Computed values

Within PBEsol ΔSCF on r²SCAN+rVV10 geometries, a surface Ta atom (bonded to 5 N, and to F and C of the adsorbate; 0.1 Å below the adsorbate-free surface's top heavy atom) beside reacted hexafluorobutadiene (split into C4F2 (on N and Ta) and 4 × F (on Ta)) on structurally distorted (100)-oriented cubic TaN with a bare surface (adsorbate coverage of 0.65 per nm²) (remark: its lab check passed, but had no case like this; the thin slab distorts; the surface is metastable, as it has a lower form; the slab is probably too thin, so it may be 0.4 eV off; other products may be lower) is found to have a Ta 4f7/2 CLS relative to the substrate component of 0.84 eV.